{"compound": "monoclinic Ge2Ni2Pd3SiV", "space_group": "Pm, no. 6", "system": "-1.2% isotropic strain within the (001) plane", "method": "DFT (PBEsol)", "magnetic moment [μB per atom]": 0.15}
{"compound": "rhombohedral CoMgO2", "space_group": "R-3m, no. 166", "method": "DFT-LDA", "magnetic moment [μB per atom]": 0.75}
{"compound": "monoclinic NiPd", "space_group": "C2/m, no. 12", "method": "DFT (PBE)", "magnetic moment [μB per atom]": 0.54}
{"compound": "LiFe6Ge3Si", "space_group": "R3m", "system": "-3.6% uniaxial strain along [0001], other dimensions held", "method": "DFT (PBE)", "magnetic moment [μB per atom]": 0.82}